compound & system & method & remark & decadic logarithm of the rate coefficient in s⁻¹ for reaction out of the adsorbed state at 250 °C \\
\hline
clean (0001) facet of Ru & reaction HfCl4 → HfCl3* + Cl* at a full inhibitor layer of methanesulfonic acid (bound by MeSO3H → CH3SO3* + ½ H2; 5.7 per nm²), less one molecule per cell,, in-plane cell area 1.57 nm², pressure of the gas 10 Pa & transition-state theory on optB88-vdW//r2SCAN+rVV10 & not checked against measurements; a lower path may exist; from a constrained structure, not a true saddle; includes a rearrangement of the surface; the inhibitors move aside, over an unknown barrier; the top may be a constrained point on the way into the layer; with estimated vibrations & -0.7 \\